We ran r2SCAN+rVV10 on AlMe2Cl adsorbed on fluorinated bixbyite In2O3(111), with 3.4 bridging F per nm² (coverage 0.56 per nm², intact) (remark: at best metastable, as a reacted form is lower in r2SCAN+rVV10) and found that its deformation energy of the surface is 0.40 eV, its deformation energy of the adsorbate is 0.76 eV, its interaction energy of the deformed adsorbate and surface is -3.61 eV and its nonlocal dispersion term of the adsorption energy is -0.43 eV.

When wurtzite AlN with Lu on 8.33% of the cation sites ((0001) film at +3% biaxial strain, one quasi-random Al44Lu4N48 cell) is calculated with HSE06 on r2SCAN+rVV10 geometries (remark: this method missed its lab check), the calculated band gap (counting any defect levels) is 4.65 eV.

We ran optB88-vdW//rev-vdW-DF2 on the reaction CH3N(CH3)CH2C(CH3)(O)O* → CH3N(CH3)CHC(CH3)(O)O* + H* on Cu(111) (remark: not checked against measurements) and found that its reaction energy (each species adsorbed separately) is 0.79 eV.

When the (B_Si + C_Si) complex in beta-Si3N4 (in its lowest form at each charge) is calculated with r2SCAN (remark: the pair may not be bound; not checked against measurements), the lowest principal value of the elastic dipole (positive if it expands the crystal) (charge -1, Fermi level at the valence band top) is -29.1 eV, the middle principal value of the elastic dipole (positive if it expands the crystal) (charge -1, Fermi level at the valence band top) is -27.8 eV and the highest principal value of the elastic dipole (positive if it expands the crystal) (charge -1, Fermi level at the valence band top) is -26.9 eV.

When the point defect B_i in Si (charge -1, C1 but nearly Cs symmetry) is calculated with PBEsol at r2SCAN's lattice, the mean distance from B to 2 Si neighbours (for the defect's B, 64-site cell, one k-point) is 1.978 Å.

When an N atom (bonded to H and 2 C, and to Ti of the surface) of intact adsorbed HNMe2 on pristine (001) facet of C54-type TiSi2 (coverage 0.64 per nm²) is calculated with r2SCAN on r2SCAN+rVV10 geometries (remark: the thin slab distorts; the surface is metastable, as it has a lower form), the Bader charge of N (ground state) is -1.21 e, the Bader charge of N (with the core hole, counting its charge) is -1.24 e and the adsorbate's gain of Bader electrons with the core hole (which overstates the charge transfer) is 0.33.

We ran LAK on r2SCAN geometries on an O atom (bonded to 2 In and 1 Ga at 1.77 to 2.17 Å) in a-In-Ga-O (cation ratio In:Ga = 1:1) (defect-free, quenched sample 4) (remark: such values missed their lab check; a learned potential made the glass) and found that its quadrupole coupling C_Q of ¹⁷O is 4.37 MHz.

When bis(ethylcyclopentadienyl)ruthenium adsorbed on a full inhibitor layer of bis(dimethylamino)dimethylsilane (bound by SiMe2(NMe2)2 + H* → SiC4H12N* + C2H7N; 2.3 per nm²) on hydroxylated m-ZrO2(-111) with 4.5 bridging OH/nm² (1.33 nm² cell) is calculated with optB88-vdW//r2SCAN+rVV10 (remark: not checked against measurements; the reference layer relaxed to a lower form), the molecular adsorption energy (negative if bound) is -0.78 eV.

We ran PBE0-D3(BJ)//ωB97X-D3(BJ) on F⁻ formation from gaseous CH2FBr by electron-induced ion-pair dissociation, leaving CH2Br⁺ (remark: not checked against measurements) and found that its thermochemical threshold energy at 0 K is 10.06 eV.

We ran ωB97M-V/SMD//B3LYP-D4 with no outer waters on aqueous [MoOCl2(OH)2(H2O)]⁻ (distorted octahedral, doublet) and found that its intrinsic atomic orbital charge on Mo is 1.61 e, its mean intrinsic atomic orbital charge per Cl ligand is -0.59 e, its intrinsic atomic orbital charge on the water ligand is 0.08 e, its mean intrinsic atomic orbital charge per hydroxide ligand is -0.47 e, its intrinsic atomic orbital charge on the oxo ligand is -0.56 e and its intrinsic atomic orbital charge on the most positive H is 0.419 e.

When the gas-phase reaction Al(N(CH3)2)2F → AlH(N(CH3)2)F + CH3NCH2 is calculated with transition-state theory on PBE0-D3(BJ) with Lindemann falloff (remark: the same calculation in ωB97M-V missed its lab check on main-group rates; the saddle lies below the separated products), the log10 of the rate constant in s⁻¹ (300 °C, in 100 Pa of N2) is -1.9.

When polar orthorhombic (Pca21) ZrO2 with S on 6.25% of the anion sites (stress-free, Zr32O60S4 cell, single domain, axis 1 the long one and 3 along the polarization as counted from fluorite) is calculated with r2SCAN+rVV10, the clamped-ion piezoelectric constant e33 is 0.51 C/m², the internal-strain part of the piezoelectric constant e33 is -2.25 C/m² and the clamped-ion elastic constant C33 is 377 GPa.

We ran PBEsol on HSE06 geometries on the point defect Cl_C in cubic diamond (C) (charge +2, spin 1/2, about C3v symmetry, nucleus: C with 4 C at 1.51 to 1.55 Å, 4.29 Å from the atom with the most spin, mean of 3 alike) and found that its isotropic ¹³C hyperfine coupling a is 10.8 MHz, its axial ¹³C hyperfine coupling b (A∥ = a + 2b) is 0.54 MHz and its net spin on the atom (in its Voronoi cell) is 0.008 electrons.

When a single W adatom on 1 ML pseudomorphic Al/Ru(0001) is calculated with RPBE (remark: the same calculation in r2SCAN+rVV10 missed its lab check on metal adatoms; functionals disagree on its spin; the added element's arrangement is assumed), the adsorption energy from the free atom (negative if bound) is -3.616 eV.

When a Sn atom (in C4H12N2Sn; bonded to 2 N, and to 4 W of the surface) of reacted Sn(NMe2)4 (split into C4H12N2Sn (on W) and 2 × C2H6N (on W)) on bare W(110) slab (coverage 0.88 per nm²) is calculated with r2SCAN ΔSCF on r2SCAN+rVV10 geometries (remark: its lab check passed, but had no case like this; its calibration, in a metal, may not carry over; other products may be lower), the core-level Sn 3d5/2 binding energy (from the Fermi level, calibrated to one measured line) is 485.21 eV.

When an H atom (of a hydroxyl; nearest O at 0.977 and 2.11 Å; its O has Ga at 1.87 Å (which has 4 O), In at 2.21 Å (6 O), Zn at 2.30 Å (5 O)) at interstitial H (charge +1; as a hydroxyl; nearest metals Ga at 2.4 Å, Zn at 2.7 Å, In at 2.7 Å, Ga at 2.8 Å and In at 3.0 Å) in amorphous In-Ga-Zn oxide (In:Ga:Zn = 1:2:1) is calculated with LAK on r2SCAN geometries (remark: such values missed their lab check, which had only other elements; a learned potential made the glass), the quadrupole coupling C_Q of ²H is 0.261 MHz and the field-gradient asymmetry η is 0.06.

We ran r2SCAN+rVV10 on the reaction Si-O + HBr → Si-Br + H-O of one molecule with one Si-O bond in amorphous Si2N2O (at one 1.64 Å bond picked as typical, with the attacked Si bonded to 1 O and 3 N, and the leaving O to 2 Si at an angle of 126° to the bond) (remark: a learned potential made the glass; the highest of 2 saddles; rough, as the saddle's unstable mode wasn't resolved) and found that its zero-point correction to the transition-state energy (relative to the free gas and the empty glass) is 0.13 eV.

When the gas-phase reaction Sn(OtBu)4 + HF → SnF(OtBu)3 + tBuOH is calculated with r2SCAN-D4//PBE0-D3(BJ) (remark: not checked against measurements; the saddle lies below the separated products; the reactants first form a complex; the barrier from the reactants' complex may be much higher), the activation enthalpy at 298 K (one step, from separated reactants) is -37.5 kJ/mol.

We ran r2SCAN + dilute-defect thermodynamics on Al vacancy in Al6Re (space group Cmcm) (site of multiplicity 8 and symmetry ..m) (remark: this method missed its lab check on diffusion in compounds) and found that its effective (Arrhenius) formation energy at 300 °C (stoichiometric crystal) is 2.28 eV, its effective (Arrhenius) formation energy at 300 °C (0.2 at.% excess Al) is 2.46 eV and its effective (Arrhenius) formation energy at 300 °C (0.2 at.% excess Re) is 2.00 eV.

When TiO2:Y (rutile, 2 Y_Ti + 1 V_O in 8 f.u.) (lowest arrangement found, (101) film clamped to the lattice of RuO2, space group P1) is calculated with LDA (remark: not checked against measurements; the rutile cell is partly reconstructed), the strain energy relative to the stress-free cell is 76.7 meV per formula unit, the mean in-plane stress (positive if tensile) is -3.0 GPa, the strain imposed on the film's plane through the basal lattice constant (positive if tensile) is -5.65 % and the strain imposed on the film's plane through lattice constant c (positive if tensile) is -0.73 %.

We ran transition-state theory on rev-vdW-DF2//r2SCAN+rVV10 on the reaction Ru(tmm)(CO)3 → Ru(tmm)(CO)2* + CO (Ru(tmm)(CO)3 = tricarbonyl(trimethylenemethane)ruthenium) at a full inhibitor layer of ethanol (bound by EtOH + OH* → C2H5O* + H2O; 5.4 per nm²), less one molecule per cell, on amorphous Al2O3 with 7.2×10¹⁴ OH/cm² (1.11 nm² cell, gas at 10 Pa) (remark: not checked against measurements; a product has no bond to the surface, and might desorb; no saddle was found; one patch of a glass that a learned potential made; the products lie above the transition state; the slab has a lower form; with estimated vibrations) and found that its log10 of the net rate per site in s⁻¹, ignoring competing reactions (150 °C) is -24.8, its log10 of the net rate per site in s⁻¹, ignoring competing reactions (250 °C) is -19.9 and its log10 of the net rate per site in s⁻¹, ignoring competing reactions (350 °C) is -16.6.

When the reaction Ir(C2H4)2(acac)(g) + 35/4 O2(g) → Ir(s) + 7 CO2(g) + 2 CO(g) + 4 H2(g) + 7/2 H2O(g) (acac: acetylacetonate) is calculated with r2SCAN+rVV10//rev-vdW-DF2 (remark: this method missed its lab check, putting depositions too far uphill), the electronic reaction energy is -32.68 eV, the reaction free energy with each gas at 1 bar (200 °C) is -37.47 eV, the reaction free energy with each gas at 1 bar (300 °C) is -38.33 eV and the reaction free energy with each gas at 1 bar (400 °C) is -39.19 eV.

We ran B2GP-PLYP-D3(BJ)//ωB97X-D3(BJ) on gaseous ZnMe2(py) (name: dimethyl(pyridine)zinc) (remark: not checked against measurements) and found that its vertical ionization energy is 8.33 eV, its adiabatic ionization energy is 7.31 eV, its adiabatic electron affinity is 0.29 eV and its anion vertical detachment energy is 0.56 eV.

We ran r2SCAN+rVV10//rev-vdW-DF2 on AlH(CH3)2* → AlH(CH3)* + CH3* on Al-terminated θ-CuAl2(001) (remark: the same calculation in rev-vdW-DF2 missed its lab check) and found that its activation barrier from the adsorbed reactant is 0.10 eV and its energy of the transition state relative to the gas-phase reactant is -1.61 eV.